Simulation summary

- h-boron nitride, Si–O complex (Si_B–O_N), at the measured lattice, charge +1, spin 1/2, about Cs symmetry, nucleus: B with 3 N at 1.44 to 1.45 Å, 3.21 Å from the atom with the most spin, mean of 2 alike: DFT-HSE06 (remark: in a test radical the isotropic part was over 25% off the all-electron value) isotropic ¹¹B hyperfine coupling a -1.73 MHz, axial ¹¹B hyperfine coupling b (A∥ = a + 2b) 1.08 MHz